formula, functional, Si-F bond length in the transition state (breaking bond) [Å], magnitude of the imaginary frequency at the transition state in the rigid-slab approximation [cm^-1], transition-state net Bader charge of the adsorbate [e], zero-point energy correction to the forward activation energy [eV]
SiF3N(CH3)2* → SiF2N(CH3)2* + F* on Si-terminated ZrSi2(021) (c < a < b), rev-vdW-DF2, 1.72, 95, -0.29, -0.04